Crystal, Space group, Case, Theory, Remark, Result
InAlMgGeO6, R3, on the lattice of MgAlInSnO6, PBE0, -, calculated smallest direct gap 5.076 eV
AuNiCo6In4, P3m1, -, PBEsol+DMFT, -, calculated bandgap 0.00 eV
Mg4KPAs2, P4/mmm, at 1 GPa, HSE06, -, ΔV/V0 -3.293 %
ZrCu2BeS4, I-42m, -, LDA, -, electron effective mass m* 1.04 m₀
PdPt4Fe, P4/mmm, spins parallel, r2SCAN-L, -, average DOS within approximately ±0.4 eV of the Fermi level 1.152 states/eV per atom; DOS spin polarization near EF -4.44 %; largest local magnetic moment (spin contribution) 3.046 Bohr magnetons
γ-TeO2, P212121, -2% uniaxial strain along [001], rVV10, doubtful: it relaxed to a cell whose proportions differ from the given one's by over 8%, electron effective mass m* 0.66 m₀
NiCo3Fe3Mn, Pmm2, on the lattice of MnFe3Pt3Ni, r2SCAN, -, calculated bandgap 0.00 eV
InZn2MnN, P4/mmm, -, HSE06, -, net magnetic moment μ 0.74 μB/atom